Simulation summary

At the DFT-r2SCAN level, the Ta-doped Σ7(111) twist grain boundary in fcc Cu (on the Cu site under the strongest compression, 1 solute/1.16 nm²) (remark: this method missed its lab check) shows a segregation energy from a substitutional site in bulk Cu (negative if bound) of -0.17 eV.

At the DFT-PBEsol level, Br at the coincidence interface of Cu(111) with β-Si3N4(0001) (one solute atom per 0.50 nm², matched at 9:1 surface cells, rotated by 0°, Si3N4 strained by -0.3% and -0.3%) (remark: not checked against measurements; an idealized interface, with no sites tried inside the Si3N4) shows a segregation energy from a substitutional site in bulk Cu (negative if bound) (most stable site) of -1.32 eV.